Calculated properties

Within ωB97M-V//r²SCAN+rVV10, the reaction [CHO2]* + HfCp(NMe2)3 → NMe2* + [CHO2]Hf(C5H5)(NMe2)2 (HfCp(NMe2)3 = (cyclopentadienyl)tris(dimethylamido)hafnium) at a full inhibitor layer of HCOOH (bound by HCOOH + OH* → CHO2* + H2O; 4.1 per nm²), less one molecule per cell, on OH-terminated amorphous SiO2 (4.1 OH nm⁻²) (1.45 nm² cell) (remark: not checked against measurements; from a constrained structure, not a true saddle; one patch of a glass that a learned potential made; the slab has a lower form) is found to have an apparent activation energy relative to the separated reactants of -0.57 eV and a surface reaction barrier starting from the adsorbed state of 0.59 eV.
Within rev-vdW-DF2//r²SCAN+rVV10, the reaction [C6H4N3]* + Hf(NMe2)4 → NMe2* + [C6H4N3]Hf(NMe2)3 (Hf(NMe2)4 = tetrakis(dimethylamido)hafnium) at a full inhibitor layer of benzotriazole (bound by benzotriazole + NH2* → C6H4N3* + NH3; 3.4 per nm²) on a-Si3N4 slab terminated by NH2 (4.3 nm⁻²) and NH (4.3 nm⁻²) (1.16 nm² cell) (remark: not checked against measurements; from a constrained structure, not a true saddle; its edge-sharing tetrahedra may be unusually reactive; one patch of a glass that a learned potential made; the slab has a lower form) is found to have an apparent activation energy relative to the separated reactants of 2.73 eV and a surface reaction barrier starting from the adsorbed state of 3.34 eV.
Within r²SCAN+rVV10, the reaction [C2H3O2]* + HfCl4 → Cl* + [C2H3O2]HfCl3* at a full inhibitor layer of acetic acid (bound by AcOH → C2H3O2* + ½ H2; 7.4 per nm²) on bare W(110) (1.48 nm² cell) (remark: not checked against measurements; an unconfirmed saddle) is found to have an apparent activation energy relative to the separated reactants of 1.82 eV and a surface reaction barrier starting from the adsorbed state of 2.85 eV.
The reaction N-H* + MoO2Br2 → N-MoO2Br* + HBr on (3 NH2 + 1 NH3) per 4 top Al atoms on AlN(0001) (1.00 nm² cell) was studied in HSE06-D3(BJ)//r²SCAN+rVV10 (remark: r2SCAN+rVV10 missed its lab check on barriers; the polar slab has an unscreened field), where its apparent activation energy relative to the separated reactants equals -0.42 eV.
Within r²SCAN+rVV10, the reaction Al-O + H2O → Al-OH + H-O of one molecule with one Al-O bond in MgAl2O4 with an amorphous structure (at one 1.83 Å bond picked for a low transition state, with the attacked Al bonded to 4 O, and the leaving O to 3 Al at angles of 112° and 131° to the bond) (remark: barely checked against measurements; a learned potential made the glass; other bonds change too; probably about 0.2 eV too low, to judge by coupled cluster on molecules; the search is unsure in glasses with a metal; includes a lasting rearrangement of the glass) is found to have a TS energy (relative to the isolated molecule and bare glass) of -0.11 eV.
Within r²SCAN on r²SCAN+rVV10 geometries, the reaction Si-CH3 + HBr → Si-Br + CH4 of one molecule with one Si-CH3 bond in OSG (SiCOH) with two methyl groups per three Si atoms (modeled as Si27C18O45H54) (at one 1.84 Å bond picked as typical, with the attacked Si bonded to 3 O and 1 C, and the leaving C to 3 H and 1 Si at angles of 110°, 112° and 112° to the bond) (remark: barely checked against measurements; the glass is a bond-switching model; probably about 0.2 eV too low, to judge by coupled cluster on molecules) is found to have a TS energy (relative to the isolated molecule and bare glass) of 1.68 eV and an Ea (from the molecule's lowest state next to the bond) of 1.80 eV.
The reaction Ru(tmm)(CO)3 → Ru(tmm)(CO)2* + CO (Ru(tmm)(CO)3 = tricarbonyl(trimethylenemethane)ruthenium) at a full inhibitor layer of butanethiol (bound by BuSH + OH* → C4H9S* + H2O; 3.1 per nm²) on amorphous Ta2O5 with 4.7 OH per nm² (1.27 nm² cell) was studied in HSE06-D3(BJ)//r²SCAN+rVV10 (remark: not checked against measurements; from a constrained structure, not a true saddle; one patch of a glass that a learned potential made; the slab has a lower form), where its apparent activation energy relative to the separated reactants equals 1.19 eV, its surface reaction barrier starting from the adsorbed state equals 1.86 eV and its transition-state energy difference between the inhibited and uninhibited surfaces (inhibited − uninhibited, each at its best site) equals 0.54 eV.
The reaction Si-N + HF → Si-F + H-N of one molecule with one Si-N bond in amorphous SiBCN (hydrogen content 8 at.%, cell composition Si28B24N54C8H10) (at one 1.86 Å bond picked for a low transition state, with the attacked Si bonded to 3 N and 1 C, and the leaving N to 3 Si at angles of 107° and 119° to the bond) was studied in r²SCAN on r²SCAN+rVV10 geometries (remark: barely checked against measurements; the glass is a bond-switching model; this glass's gap and easiest reactions may be those of defects; probably about 0.2 eV too low, to judge by coupled cluster on molecules; the attacked bond doesn't fully break), where its TS energy (relative to the isolated molecule and bare glass) equals -0.59 eV and its Ea (from the molecule's lowest state next to the bond) equals 0.17 eV.
Within PBE0-D3(BJ) on r²SCAN+rVV10 geometries, the reaction Si-N + HBr → Si-Br + H-N of one molecule with one Si-N bond in Si2N2O with an amorphous structure (lowest found in a search over such bonds) (remark: barely checked against measurements; a learned potential made the glass; probably about 0.2 eV too low, to judge by coupled cluster on molecules; the molecule may have easier ways to react; the attacked bond doesn't fully break) is found to have a TS energy (relative to the isolated molecule and bare glass) of 0.48 eV.
Within rev-vdW-DF2//r²SCAN+rVV10, the reaction [C2H3O2]* + Hf(NEtMe)4 → NEtMe* + [C2H3O2]Hf(NEtMe)3* (Hf(NEtMe)4 = tetrakis(ethylmethylamido)hafnium) at a full inhibitor layer of acetic acid (bound by AcOH → C2H3O2* + ½ H2; 7.6 per nm²) on bare Ru(0001) (1.57 nm² cell) (remark: not checked against measurements; a surface atom is drawn up, over an unknown barrier; from a constrained structure, not a true saddle) is found to have an apparent activation energy relative to the separated reactants of 6.27 eV and a surface reaction barrier starting from the adsorbed state of 6.86 eV.
Within optB88-vdW//r²SCAN+rVV10, the reaction MoCl5 → MoCl4* + Cl* at a full inhibitor layer of aniline (bound by aniline → C6H6N* + ½ H2; 4.5 per nm²), less one molecule per cell, on pristine TiN(100) (1.78 nm² cell) (remark: not checked against measurements; from a constrained structure, not a true saddle; the top may be a constrained point on the way into the layer) is found to have an apparent activation energy relative to the separated reactants of -1.23 eV and a transition-state energy difference between the inhibited and uninhibited surfaces (inhibited − uninhibited, each at its best site) of 3.84 eV.
The reaction Mo(PhEt)2 → C16H19Mo* + H* (by C-H scission; Mo(PhEt)2 = bis(ethylbenzene)molybdenum) at a full inhibitor layer of acetic acid (bound by AcOH → C2H3O* + O* + ½ H2; 3.9 per nm²), less one molecule per cell, on clean (110) facet of Mo (1.54 nm² cell) was studied in optB88-vdW//r²SCAN+rVV10 (remark: not checked against measurements; an unconfirmed saddle; the inhibitors move aside, over an unknown barrier), where its apparent activation energy relative to the separated reactants equals -1.35 eV and its transition-state energy difference between the inhibited and uninhibited surfaces (inhibited − uninhibited, each at its best site) equals 1.51 eV.
The reaction O-H* + Hf(OtBu)4 → O-Hf(OtBu)3* + tBuOH (Hf(OtBu)4 = tetrakis(tert-butoxo)hafnium) on Cu native-oxide surrogate, Cu2O(100) with 5.6 bridging OH per square nanometer (1.43 nm² cell) was studied in rev-vdW-DF2//r²SCAN+rVV10 (remark: r2SCAN+rVV10 missed its lab check on barriers; crowded by its periodic images), where its apparent activation energy relative to the separated reactants equals -0.57 eV.
The reaction Hf-O + H2 → Hf-H + H-O of one molecule with one Hf-O bond in amorphous HfSiO4 (at one 1.94 Å bond picked for a low transition state and for a low product, with the attacked Hf bonded to 7 O, and the leaving O to 2 Hf at an angle of 122° to the bond) was studied in r²SCAN on r²SCAN+rVV10 geometries (remark: barely checked against measurements; a learned potential made the glass; other bonds change too; probably about 0.2 eV too low, to judge by coupled cluster on molecules; the search is unsure in glasses with a metal; the attacked bond doesn't fully break), where its TS energy (relative to the isolated molecule and bare glass) equals 1.11 eV and its Ea (from the molecule's lowest state next to the bond) equals 0.64 eV.
Within r²SCAN+rVV10, the reaction Ru(EtCp)(NC4H4) → Ru(NC4H4)* + EtCp* (Ru(EtCp)(NC4H4) = (ethylcyclopentadienyl)(pyrrolyl)ruthenium) on clean (111) facet of Cu (0.88 nm² cell) (remark: this method missed its lab check on barriers; crowded by its periodic images; the saddle may be that of another motion) is found to have an apparent activation energy relative to the separated reactants of 0.81 eV.
Within r²SCAN+rVV10, the reaction C=C + H2O → C(OH)-CH of one molecule with one C=C bond in a-C:H with a hydrogen content of 36 at.% (simulation cell C96H54) (lowest found in a search over such bonds) (remark: barely checked against measurements; the glass is a bond-switching model; probably about 0.2 eV too low, to judge by coupled cluster on molecules) is found to have a TS energy (relative to the isolated molecule and bare glass) of 1.39 eV.
Within r²SCAN+rVV10, the reaction Si-Si + H2O → Si-OH + H-Si of one molecule with one Si-Si bond in Si52N56H16 model of Si-rich a-SiN:H with 13% hydrogen content (at one 2.5 Å bond picked as typical, with the attacked Si bonded to 3 N and 1 Si, and the leaving Si to 3 N and 1 Si at angles of 81°, 109° and 133° to the bond) (remark: barely checked against measurements; the glass is a bond-switching model; probably about 0.2 eV too low, to judge by coupled cluster on molecules; the attacked bond doesn't fully break) is found to have a TS energy (relative to the isolated molecule and bare glass) of 1.47 eV and an Ea (from the molecule's lowest state next to the bond) of 2.20 eV.
The reaction Ru(EtCp)2 → C14H17Ru* + H* (by C-H scission, and then H2O leaves to the gas; Ru(EtCp)2 = bis(ethylcyclopentadienyl)ruthenium) at a full inhibitor layer of acetic acid (bound by AcOH + OH* → C2H3O2* + H2O; 5.7 per nm²), less one molecule per cell, on wurtzite CoO(0001) with 5.7 bridging OH per nm² (a model of cobalt's native oxide) (1.40 nm² cell) was studied in HSE06-D3(BJ)//r²SCAN+rVV10 (remark: not checked against measurements), where its apparent activation energy relative to the separated reactants equals 0.99 eV, its surface reaction barrier starting from the adsorbed state equals 1.79 eV, its transition-state energy difference between the inhibited and uninhibited surfaces (inhibited − uninhibited, each at its best site) equals 0.84 eV, its energy of the adsorbed products relative to the separated reactants equals 0.82 eV and its reaction energy between isolated reactants and isolated products equals 2.05 eV.
Within optB88-vdW//r²SCAN+rVV10, the reaction [C5H7O2]* + Mo(CO)6 → [C5H7O2]Mo(CO)5* + CO at a full inhibitor layer of acetylacetone (enol) (bound by Hacac + OH* → C5H7O2* + H2O; 3.6 per nm²) on amorphous Al2O3 with 7.2 OH per nm² (1.11 nm² cell) (remark: not checked against measurements; one patch of a glass that a learned potential made; the slab has a lower form) is found to have an apparent activation energy relative to the separated reactants of 0.51 eV, a surface reaction barrier starting from the adsorbed state of 1.18 eV, an energy of the adsorbed products relative to the separated reactants of 0.23 eV and a reaction energy between isolated reactants and isolated products of 0.25 eV.
Within rev-vdW-DF2//r²SCAN+rVV10, the reaction O-H* + Mo(cht)(CO)3 → O-Mo(CO)3(cht·H)* (Mo(cht)(CO)3 = tricarbonyl(cycloheptatriene)molybdenum) on a-MoO3 with 4.1 OH/nm² (Mo native oxide model) (1.46 nm² cell) (remark: r2SCAN+rVV10 missed its lab check on barriers; its electronic state is in doubt; one patch of a glass that a learned potential made) is found to have an apparent activation energy relative to the separated reactants of 1.06 eV.
Within HSE06-D3(BJ)//r²SCAN+rVV10, the reaction O-H* + Hf(MeCp)2Me2 → O-Hf(MeCp)2Me* + CH4 (Hf(MeCp)2Me2 = dimethylbis(methylcyclopentadienyl)hafnium) at a full inhibitor layer of (dimethylamino)trimethylsilane (bound by SiMe3(NMe2) + H* → SiC3H9* + C2H7N; 2.5 per nm²) on OH-terminated amorphous HfO2 (6.7 OH nm⁻²) (1.19 nm² cell) (remark: not checked against measurements; a surface atom is drawn up, over an unknown barrier; an unconfirmed saddle; one patch of a glass that a learned potential made) is found to have an apparent activation energy relative to the separated reactants of 1.59 eV, a surface reaction barrier starting from the adsorbed state of 2.49 eV and a transition-state energy difference between the inhibited and uninhibited surfaces (inhibited − uninhibited, each at its best site) of 2.22 eV.
The reaction Si-O + H2 → Si-H + H-O of one molecule with one Si-O bond in H-free a-SiO_xC_y with 9 at.% C (cell composition Si42C10O64) (at one 1.63 Å bond picked as typical, with the attacked Si bonded to 4 O, and the leaving O to 2 Si at an angle of 134° to the bond) was studied in r²SCAN on r²SCAN+rVV10 geometries (remark: barely checked against measurements; the glass is a bond-switching model; probably about 0.2 eV too low, to judge by coupled cluster on molecules), where its TS energy (relative to the isolated molecule and bare glass) equals 2.72 eV and its Ea (from the molecule's lowest state next to the bond) equals 2.55 eV.
Within ωB97M-V//r²SCAN+rVV10, the reaction O-H* + Ru(EtCp)2 → O-Ru(EtCp)* + EtCpH (Ru(EtCp)2 = bis(ethylcyclopentadienyl)ruthenium) at a full inhibitor layer of aniline (bound by aniline + OH* → C6H6N* + H2O; 2.3 per nm²) on hydroxylated m-ZrO2(-111) with 4.5 bridging OH/nm² (1.33 nm² cell) (remark: not checked against measurements; from a constrained structure, not a true saddle) is found to have an apparent activation energy relative to the separated reactants of 1.16 eV, a surface reaction barrier starting from the adsorbed state of 2.35 eV and a transition-state energy difference between the inhibited and uninhibited surfaces (inhibited − uninhibited, each at its best site) of 0.15 eV.
Within r²SCAN+rVV10, the reaction Si-CH3 + H2O → Si-OH + CH4 of one molecule with one Si-CH3 bond in hydrogenated amorphous silicon carbonitride (a-SiCN:H, 39 at.% H, Si36N22C28H54 cell) (at one 1.87 Å bond picked as typical, with the attacked Si bonded to 1 H and 3 C, and the leaving C to 3 H and 1 Si at angles of 105°, 113° and 114° to the bond) (remark: barely checked against measurements; the glass is a bond-switching model; probably about 0.2 eV too low, to judge by coupled cluster on molecules) is found to have a TS energy (relative to the isolated molecule and bare glass) of 1.95 eV and an Ea (from the molecule's lowest state next to the bond) of 2.41 eV.